DFT results

[DD-r2SCAN] α-quartz silicon dioxide (P3_221, #154), H interstitial paired with a substitutional C impurity at the Si site, net spin 1 μB at charge 0 and 0 μB at charge -1, in a metastable form at charge -1 (remark: it has rearranged away from the named sites; one charge is never the lowest (negative U); such values missed their lab check): Eem for electron capture at q = 0 (vertical, if radiative) = 0.32 eV, vertical photoionization energy for electron emission from charge state -1 = 4.64 eV, vertical transition energy for radiative hole capture, initial charge state -1 = 5.94 eV, E_opt (vertical), hole photoionization to the valence band from charge 0 = 10.26 eV
[RPBE//r2SCAN+rVV10] hydroxylated anatase TiO2(001), with 4.7 terminal OH per nm², reaction (O)2Ti(NMe2)2* + H2O → (O)2Ti(NMe2)(OH)* + HNMe2 (co-reactant's ligand exchange; following O-H* + Ti(NMe2)4 → O-Ti(NMe2)3* + HNMe2 and then O-H* + O-Ti(NMe2)3* → (O)2Ti(NMe2)2* + HNMe2; the grafted Ti is bonded to two O of the surface), 1.28 nm² cell (remark: r2SCAN+rVV10 missed its lab check on barriers; other bonds change too; the starting fragment isn't quite the equation's): ΔE‡ (from the adsorbed state) = 0.84 eV
[harmonic transition-state theory on RPBE//rev-vdW-DF2] reaction SiH3N(CH3)2* → N(CH3)2* + SiH3* on Co/Si-terminated CoSi(100) precovered with 1.9 (EtCp) per nm², 1.56 nm² cell (remark: only an estimate, as no saddle converged; may be too fast, as any rise to the separated fragments isn't counted): log10 of the reactive sticking coefficient at 300 °C, neglecting site blocking by the layer = -10.9
[RPBE//rev-vdW-DF2] reaction Zr(CH3CH(CH2)CH3)Br3* + H* → ZrBr3* + CH3CH(CH3)CH3* on Al-terminated D023-ZrAl3(110) (remark: this method puts whole depositions too far uphill): reaction energy with each species adsorbed separately = -0.42 eV
[DFT (r2SCAN)] NiAl (nickel monoaluminide) (Pm-3m, #221), vacancy-mediated Ca diffusion, on Al's site, paired with a vacancy of Al, rich limits set by the pure elements or spontaneous vacancies, ignoring other compounds (remark: this method missed its lab check; diffusion in real samples may be far faster): activation energy for diffusion including vacancy formation in the nickel-rich limit = 2.70 eV, activation energy for diffusion including vacancy formation in the aluminum-rich limit = 3.75 eV
[TASK] gallium on the hafnium site near the interface of a-HfO2 on a-InGaZn4O7, 1.0 Å into the amorphous HfO2 from interface 1, at a site bonded to 7 O (remark: one site in one model; a metastable level in HSE06; includes a wider rearrangement of the stack; involves a charge at which the stack's own anions bond to each other; not converged with the cell's size; the same calculation in HSE06 missed its lab check): ε(+1/0) − E_VBM, a-InGaZn4O7 = 1.09 eV
[r2SCAN+rVV10] a shorted capacitor of polar (Pca21) HfO2 (111) between Ru(0001) electrodes, 6 cation planes thick, hcp Ru strained to fit the film, abrupt single-domain model, polarization counted from cubic fluorite, with 1/2 O added for each outermost cation at its top interface, polarized away from the top interface, planes counted from the interface that the polarization points away from (remark: not checked against measurements): mean net Bader charge on the cations of cation layer 1 = 2.63 e, mean net Bader charge on the cations of cation layer 2 = 2.66 e, mean net Bader charge on the cations of cation layer 3 = 2.66 e, mean net Bader charge on the cations of cation layer 4 = 2.66 e, mean net Bader charge on the cations of cation layer 5 = 2.66 e, mean net Bader charge on the cations of cation layer 6 = 2.52 e
[ωB97X-D3(BJ)] intermediate species in the gas-phase formation of Rh(SiHCl2)Cl2 from RhCl3 and SiHCl via insertion, singlet, with both the old and the new bonds (remark: a ground state's spin is unsure): entropy difference ΔS vs. free reactants (298 K, 1 bar) = -170.0 J/(mol K)
[rev-vdW-DF2//r2SCAN+rVV10] periodic bulk crystal of AgCl (Fm-3m), etch reaction AgCl(s) + HBr(g) → AgBr(g) + HCl(g) (remark: only r2SCAN+rVV10 has a lab check's verdict): overall ΔE per removed atom = 1.75 eV
[DFT (LDA)] SnS-type monolayer of SnGeTe2 (Ge and Te above, Sn and Te below), in a form with the polar displacement turned along the zigzag axis, on the polar form's lattice (remark: not checked against measurements): total energy with respect to the polar structure = 11.75 meV per 4-atom cell
[DFT (r2SCAN)] amorphous In-Ga-Zn oxide (In:Ga:Zn = 1:4:1), O atom (bonded to 1 In and 2 Ga; 3.03 Å from the defect) at an O vacancy (charge 0; the missing O was bonded to 3 Ga; nearest metals Ga at 1.4 Å, Ga at 1.7 Å, Ga at 2.4 Å, Ga at 3.5 Å and In at 3.6 Å) (remark: not checked against measurements; a learned potential made the glass; with the core hole its sign may differ): initial-state oxygen 1s core-electron binding energy minus its mean value in the film without defects = -0.05 eV, initial-state O 1s core-level binding energy shift relative to the same atom in the defect-free structure = -0.26 eV
[PBEsol ΔSCF on r2SCAN+rVV10 geometries] bare W(110), C atom (bonded to 3 H and Al, and to W of the surface) of intact adsorbed AlMe2Cl, coverage 0.88 per nm² (remark: not checked against measurements; at best metastable, as a reacted form is lower): vacuum-referenced C 1s BE shift (adsorbate-free substrate's work function added) from the vapor-phase Me2AlCl value for C with bonds to 3 H and Al = -1.63 eV